Simulation summary

* Nb3W2 [Fmmm, orthorhombic], under biaxial strain of +2% in the (001) plane, other dimensions fixed: MACE-MPA-0 (machine-learned potential) energy relative to the unstrained structure 22.48 meV per atom, avg. in-plane stress (+ = tension) 9.741 GPa